DFT results

Formula  Symmetry  System  Functional  Remark  Result  expt.
TiNi(100) slab  #11  d_slab = 11.3 Å  DFT-PBEsol  -  surface energy γ 2.35 J/m^2  -
Ni2BaSi  -  thin (100)-oriented layer, thickness ≈ 10 Å, Sr substituted for the outermost Ba  optPBE-vdW  -  N(E) within ~0.2 eV of E_F 0.560 states/eV per atom  -
HfBa2OS3(010) slab  #71  d_slab = 5.0 Å  r2SCAN+D3(BJ)  -  surface energy γ 0.71 J/m^2  -
PtHf2Se4TeS  #8  -  PET-OMat-S+D3(BJ) (machine-learned potential)  -  K_0 36 GPa  -
Pb2CdSTe2  P-3m1  (11-20) surface, 13.0 Å film  DFT-HSE06  doubtful: the cells may differ in a second way, such as a distortion that only some of them made, so their differences needn't come from the stated change  calculated minimum vertical band gap 1.788 eV  -
SnGa5Ba5  #187  neutral Sn on the Ga site (4-fold site), 33-atom simulation cell  DFT-HSE06  -  N(E) within ~0.4 eV of E_F 0.275 states/eV per atom  -
K2S2O5(010) slab  #11  d_slab = 6.1 Å  DFT-PBEsol  -  ionization potential 5.61 eV  -
Cu2ScYO4  #164  Zn-for-Cu substitution, 1 of 8 replaced  DFT-r2SCAN  -  calculated largest spacing between adjacent energy levels near the Fermi level 1.867 eV; calculated E_gap (HOMO-LUMO) 0.000 eV  -
Co3FeN  #166  -  PBEsol+DMFT  -  largest long-lived d-shell local moment in the paramagnetic state 2.864 μB; largest instantaneous d-electron local moment 2.979 μB  -
NbZr2LaO8  #5  neutral O vacancy (3-fold site), 24-atom supercell, referenced to the pure elements  DFT-PBEsol  -  formation energy E_f 5.00 eV  -
HfBaAs2(11-20) slab  #194  d_slab = 4.0 Å  DFT-HSE06  -  electron affinity χ 2.68 eV  -
GeNO2  #6  -  DFT (LDA)  -  calculated largest spacing between adjacent energy levels near the Fermi level 2.849 eV; calculated E_gap (HOMO-LUMO) 2.849 eV  -
Ag3Al4  R-3m  (0001) surface, 15.2 Å film  DFT-PBEsol  -  electron work function 4.73 eV  -
MnTa3Mg4N8  #166  P-for-N substitution (next to 3 Mg and 3 Ta), 1 of 16 replaced  r2SCAN+rVV10  doubtful: the cell isn't fully relaxed  N(E) within ~0.4 eV of E_F 0.247 states/eV per atom; DOS spin polarization near E_F 32.08 %; total magnetization of the cell 9.131 μB; maximum atom-resolved spin moment 4.101 μB  -
α-Bi2Se3  -  Ta-for-Bi substitution, 1 of 14 replaced  TM  doubtful: the moment doesn't fit the electron count, so bands are partly filled on this k-mesh  calculated largest spacing between adjacent energy levels near the Fermi level 0.815 eV; calculated E_gap (HOMO-LUMO) 0.000 eV  undoped Bi2Se3 (tetradymite, R-3m): band gap 0.27 eV (298 K)
PbLi2F6  #146  Mg-for-Li substitution (site 1 of 2), 1 of 8 replaced  r2SCAN+rVV10  -  substitutional energy -2.01 eV  -